Simulation summary

Task: estimate the r²SCAN result for an atomically thin sheet of Tl₂O (thallium(I) oxide) (bilayer, 0° twist, Tl atop O).
Answer: calculated band gap 1.09 eV

Task: estimate the PBE+D3(BJ) result for S1 Se1 Ti1 (space group P-3m1, No. 164) (4:4 superlattice).
Answer: volume 19.1 Å³ per atom

Task: estimate the Stillinger-Weber (force field) result for Cd2 S1 Te1 (space group P3m1, No. 156).
Answer: volume 29.1 Å³ per atom

Q: What does PET-MAD-S 1.6 (machine-learned potential) give for C2 Sn1 Ta1 (space group P6₃mc, No. 186)?
A: The shear modulus (Hill average) is 69.16 GPa, the Young's modulus (Hill average) is 182.9 GPa, the elastic constant C11 is 296.5 GPa, the elastic constant C12 is 118.9 GPa, the elastic constant C13 is 117.8 GPa and the elastic constant C33 is 249.6 GPa.

Task: estimate the PBE result for Ge1 Pd2 Si1 (space group Pmc2₁, No. 26).
Answer: formation energy -0.48 eV per atom

Task: estimate the PET-OMAD-S (machine-learned potential) result for N3 Sc2 Y1 (space group P-3m1, No. 164).
Answer: elastic constant C44 148.3 GPa

Task: estimate the PBE result for Gd1 Ge2 La1 Sn2 (space group I-4m2, No. 119) (1:1 superlattice).
Answer: density 6.981 g/cm³, mean distance to the nearest neighbour 2.872 Å, lattice constant a 4.241 Å, lattice constant c 17.96 Å, mean distance from La to its 12 nearest neighbours 3.403 Å and mean distance from Gd to its 12 nearest neighbours 3.510 Å

Task: estimate the PET-OMAD-S (machine-learned potential) result for Ag3 Au3 In1 Sn1 (space group P3m1, No. 156) (2:2 superlattice).
Answer: shear modulus (Hill average) 19.02 GPa, Young's modulus (Hill average) 53.80 GPa, Poisson's ratio (Hill average) 0.415, longitudinal speed of sound in a polycrystal 3.143 km/s, transverse speed of sound in a polycrystal 1.200 km/s and elastic Debye temperature 154.5 K

Task: estimate the LAK result for As4 Cd1 Hg1 (space group P222₁, No. 17) (2:2 superlattice) (remark: doubtful).
Answer: density of states within about 0.4 eV of the Fermi level 0.089 states/eV per atom

Q: What does PBEsol give for La1 Nb1 O8 Sc1 Ta1 (space group P1, No. 1) (2:2 superlattice)?
A: The formation energy is -3.19 eV per atom.

Task: estimate the PBEsol+U result for MnNF (space group Cmmm).
Answer: density of states within about 0.4 eV of the Fermi level 0.341 states/eV per atom, spin polarisation near the Fermi level 99.96 % and largest spin moment on one atom 3.835 μB

Task: estimate the r²SCAN result for Ag2 Ga1 In1 Se4 (space group I-4, No. 82) (3:3 superlattice).
Answer: volume 26.5 Å³ per atom

Q: What does LDA give for Hf1 N2 Sc1 (space group P4/mmm, No. 123) (1:1 superlattice)?
A: The volume is 11.0 Å³ per atom.

Q: What does SevenNet-0 (machine-learned potential) give for Ge1 Si1 (space group Pmma, No. 51) (2:2 superlattice)?
A: The volume is 21.9 Å³ per atom.

Q: What does PET-MAD-S 1.6 (machine-learned potential) give for C1 N1 Nb1 Ta1 (space group P3m1, No. 156) (1:1 superlattice)?
A: The formation energy is -0.91 eV per atom.

Task: estimate the PBEsol result for Al8 Ba1 Sr1 (space group P4/mmm, No. 123) (1:1 superlattice).
Answer: density 3.267 g/cm³, mean distance to the nearest neighbour 2.811 Å, lattice constant a 4.466 Å, lattice constant c 11.23 Å, mean distance from Ba to its 16 nearest neighbours 3.518 Å and mean distance from Sr to its 16 nearest neighbours 3.492 Å